intermetallic SrMnPb in P4/nmm; GGA-PBEsol (remark: not the ground state); elastic constant C13: 27.19 GPa; elastic constant C33: 48.96 GPa; elastic constant C44: 20.00 GPa; largest spin moment on one atom: 3.769 μB; orbital moment of the most magnetic element: 0.062 μB; Poisson's ratio (Hill average): 0.258
intermetallic TaCo in P4/mmm; GGA-PBEsol; elastic constant C13: 202.9 GPa; elastic constant C33: 346.6 GPa; elastic constant C44: 94.27 GPa; Poisson's ratio (Hill average): 0.383; longitudinal speed of sound in a polycrystal: 4.729 km/s; transverse speed of sound in a polycrystal: 2.059 km/s
HgS5SeZn5 in P3m1; GGA-PBEsol; elastic constant C13: 45.57 GPa; elastic constant C33: 139.7 GPa; elastic constant C44: 23.98 GPa; Poisson's ratio (Hill average): 0.324; longitudinal speed of sound in a polycrystal: 4.618 km/s; transverse speed of sound in a polycrystal: 2.355 km/s
LiGeBiS3 in P3m1; r²SCAN; elastic constant C13: 23.02 GPa; elastic constant C33: 59.80 GPa; elastic constant C44: 6.16 GPa; Poisson's ratio (Hill average): 0.346
GePtSiTi in P4mm; r²SCAN; elastic constant C13: 118.5 GPa; elastic constant C33: 303.6 GPa; elastic constant C44: 68.88 GPa; Poisson's ratio (Hill average): 0.333
Hf4FeCu3 in P4/mmm; GGA-PBEsol; elastic constant C13: 130.2 GPa; elastic constant C33: 185.6 GPa; elastic constant C44: 51.83 GPa; largest spin moment on one atom: 0.695 μB; Poisson's ratio (Hill average): 0.371; longitudinal speed of sound in a polycrystal: 4.039 km/s
ordered Mg0.25Zn0.75Te in P-4m2; vdW-DF-cx; elastic constant C13: 36.65 GPa; elastic constant C33: 58.37 GPa; elastic constant C44: 19.53 GPa; Poisson's ratio (Hill average): 0.337; longitudinal speed of sound in a polycrystal: 3.624 km/s; transverse speed of sound in a polycrystal: 1.795 km/s
hcp La in P63/mmc; r²SCAN; elastic constant C13: 16.19 GPa; elastic constant C33: 46.57 GPa; elastic constant C44: 7.40 GPa; Poisson's ratio (Hill average): 0.312; longitudinal speed of sound in a polycrystal: 2.521 km/s; transverse speed of sound in a polycrystal: 1.317 km/s; vs expt.: La (A3 (hexagonal), P63/mmc): Poisson's ratio 0.288; La (α, P63/mmc): longitudinal speed of sound 2770 m/s, transverse speed of sound 1540 m/s